Computed values

* Y$_2$CaO$_4$ (Pnma): the RPA on two polymorphs (on r²SCAN's orbitals) energy above the other polymorph in the random phase approximation -3 meV/atom
* brannerite-type magnesium metavanadate: the RPA on two polymorphs (on r²SCAN's orbitals) energy above the other polymorph in the random phase approximation -14 meV/atom